Task: estimate the HSE06+D3(BJ) result for the (11-20) surface of rhombohedral ordered AlP0.75As0.25 [R3m, rhombohedral] (9.8 Å thick).
Answer: calculated bandgap energy 1.62 eV

Q: What does DFT (PBE) give for the (110) surface of half-Heusler ScAuSn (9.2 Å thick)?
A: The calculated bandgap energy is 0.00 eV.

Q: What does DFT (r2SCAN) give for orthorhombic ordered In0.5Al0.5N [Pna21, orthorhombic]?
A: The calculated bandgap energy is 2.07 eV.
Experiment gives In0.5Al0.5N (alloy, wurtzite, P63mc) an optical gap of 2.56 eV (film, sputtered on sapphire, degenerate n-type 10^20-10^21 cm-3, Burstein-Moss shifted).

Q: What does HSE06@PBE give for the (11-20) surface of h-MgO [P63/mmc] (8.8 Å film)?
A: The calculated bandgap energy is 4.55 eV.
Measurements on bulk MgO (Fm-3m) find a band gap of 7.8 eV (direct).